DFT results

Task: estimate the v2-sregTM result for monoclinic Co2CuNi2PtSi6 (No. 6) (1 + 1 superlattice).
Answer: calculated E_gap 0.00 eV

Task: estimate the LDA result for orthorhombic BST 50/50 (No. 25) (2 + 2 superlattice) (remark: doubtful).
Answer: directional harmonic mean hole mass ⟨1/mh*⟩⁻¹ 1.233 m_e